{"formula": "ZrCrAgS4", "sg": "#74", "xc": "r2SCAN meta-GGA", "electron m* (∥ b) [m_0]": 0.38, "effective mass of electrons along the crystallographic a axis [m_0]": 0.52, "m_e*[001] [m_0]": 1.3}
{"formula": "ZrBa4O6", "sg": "#167", "xc": "r2SCAN meta-GGA", "electron mass m* in the basal (ab) plane [m_0]": 5.1, "m_e*[001] [m_0]": 7.4}
{"formula": "CdBrCl", "sg": "R3m", "xc": "r2SCAN+rVV10", "electron mass m* in the basal (ab) plane [m_0]": 0.33, "m_e*[001] [m_0]": 0.36}
{"formula": "lanthanum chloromolybdate", "sg": "#12", "xc": "r2SCAN meta-GGA", "electron mass 10° off the a-axis [m_0]": 1.5, "electron m* (∥ b) [m_0]": 1.7, "electron m* at 10° relative to the a–b plane normal [m_0]": 2.0}
{"formula": "VPbCa2Cl8", "sg": "#10", "xc": "r2SCAN+U+rVV10", "electron m* at 5° relative to the a–b plane normal [m_0]": 1.9, "electron m* (∥ b) [m_0]": 5.4, "electron mass 5° off the a-axis [m_0]": 14}
{"formula": "C19H24N4O2", "sg": "P1", "xc": "r2SCAN+rVV10", "effective mass of electrons along the crystallographic a axis [m_0]": 0.93, "effective electron mass at 15° to the b* axis [m_0]": 22, "electron effective mass in a direction tilted 15 degrees from the c axis [m_0]": 29}
{"formula": "IrBi2S4Br", "sg": "#12", "xc": "r2SCAN+rVV10", "electron m* (∥ b) [m_0]": 0.43, "effective mass of electrons at an angle of 2° to [101] [m_0]": 0.46, "effective mass of electrons at an angle of 5° to [10−1] [m_0]": 0.59}
{"formula": "barium gallate", "sg": "#9", "xc": "r2SCAN meta-GGA", "electron m* at 9° relative to the a–b plane normal [m_0]": 0.38, "electron m* (∥ b) [m_0]": 0.39, "electron mass 9° off the a-axis [m_0]": 0.43}
{"formula": "Ba3ZnTiWO9", "sg": "P63mc", "xc": "r2SCAN meta-GGA", "electron mass m* in the basal (ab) plane [m_0]": 2.1, "m_e*[001] [m_0]": 1.3}
{"formula": "BaHgO2", "sg": "P6322", "xc": "r2SCAN meta-GGA", "electron mass m* in the basal (ab) plane [m_0]": 0.80, "m_e*[001] [m_0]": 0.38}
{"formula": "silver tetrabromoaluminate", "sg": "#112", "xc": "r2SCAN+rVV10", "electron mass m* in the basal (ab) plane [m_0]": 0.36, "m_e*[001] [m_0]": 0.33}
{"formula": "C10H13N3O3", "sg": "#4", "xc": "r2SCAN+rVV10", "electron mass 10° off the a-axis [m_0]": 3.6, "electron m* (∥ b) [m_0]": 17, "electron m* at 10° relative to the a–b plane normal [m_0]": 21}